Calculations on Li$_{2}$Ti$_{6}$O$_{13}$ in C2/m, No. 12 (at 300 kelvin) with r²SCAN yield a cubic-to-harmonic force ratio in percent at classical thermal displacements of 14, a four-phonon percentage of the total scattering rate of heat-carrying phonons of 16 and a percentage of κ$_{lat}$ carried by phonon coherences of 16.
Calculations on BaIn$_{2}$Te$_{4}$ in P4/nbm, No. 125 (at 300 kelvin) with r²SCAN+rVV10 yield a cubic-to-harmonic force ratio in percent at classical thermal displacements of 21, a four-phonon percentage of the total scattering rate of heat-carrying phonons of 9 and a percentage of κ$_{lat}$ carried by phonon coherences of 5.
With r²SCAN, we obtain for CdZn2O3 in Cc (at 300 K) a cubic-to-harmonic force ratio in percent at classical thermal displacements of 22, a four-phonon percentage of the total scattering rate of heat-carrying phonons of 11 and a percentage of κ$_{lat}$ carried by phonon coherences of 2.
With r²SCAN+rVV10, we obtain for Sr$_{4}$SnTe$_{5}$ in I4, No. 79 (at 300 kelvin) a cubic-to-harmonic force ratio in percent at classical thermal displacements of 22, a four-phonon percentage of the total scattering rate of heat-carrying phonons of 21 and a percentage of κ$_{lat}$ carried by phonon coherences of 8.
With r²SCAN, we obtain for Sr$_{3}$WO$_{6}$ in R$\bar{3}$, No. 148 (at 600 kelvin) a cubic-to-harmonic force ratio in percent at classical thermal displacements of 23, a four-phonon percentage of the total scattering rate of heat-carrying phonons of 7 and a percentage of κ$_{lat}$ carried by phonon coherences of 17.
Calculations on Mg$_{5}$MnSb$_{4}$ in P3m1, No. 156 (at 300 kelvin) with r²SCAN+rVV10 yield a cubic-to-harmonic force ratio in percent at classical thermal displacements of 24, a four-phonon percentage of the total scattering rate of heat-carrying phonons of 11 and a percentage of κ$_{lat}$ carried by phonon coherences of 13.
Calculations on Sr$_{11}$Ir$_{4}$O$_{24}$ in I4$_{1}$/a, No. 88 (at 300 kelvin) with r²SCAN yield a cubic-to-harmonic force ratio in percent at classical thermal displacements of 17, a four-phonon percentage of the total scattering rate of heat-carrying phonons of 10 and a percentage of κ$_{lat}$ carried by phonon coherences of 46.
Calculations on CuIrF$_{6}$ in P$\bar{1}$, No. 2 (at 600 kelvin) with r²SCAN yield a cubic-to-harmonic force ratio in percent at classical thermal displacements of 26, a four-phonon percentage of the total scattering rate of heat-carrying phonons of 17 and a percentage of κ$_{lat}$ carried by phonon coherences of 14.
Calculations on MnCrO$_{3}$ in P$\bar{1}$, No. 2 (at 600 kelvin) with r²SCAN+U yield a cubic-to-harmonic force ratio in percent at classical thermal displacements of 20, a four-phonon percentage of the total scattering rate of heat-carrying phonons of 8 and a percentage of κ$_{lat}$ carried by phonon coherences of 5.
Calculations on Ba$_{3}$PtSe$_{2}$ in Immm, No. 71 (at 600 kelvin) with r²SCAN+rVV10 yield a cubic-to-harmonic force ratio in percent at classical thermal displacements of 28, a four-phonon percentage of the total scattering rate of heat-carrying phonons of 19 and a percentage of κ$_{lat}$ carried by phonon coherences of 8.
With r²SCAN+U, we obtain for InV$_{2}$O$_{6}$ in P$\bar{1}$, No. 2 (at 300 kelvin) a cubic-to-harmonic force ratio in percent at classical thermal displacements of 15, a four-phonon percentage of the total scattering rate of heat-carrying phonons of 6 and a percentage of κ$_{lat}$ carried by phonon coherences of 13.
Calculations on TbAsSe in Pnma, No. 62 (at 600 kelvin) with r²SCAN yield a cubic-to-harmonic force ratio in percent at classical thermal displacements of 24, a four-phonon percentage of the total scattering rate of heat-carrying phonons of 14 and a percentage of κ$_{lat}$ carried by phonon coherences of 5.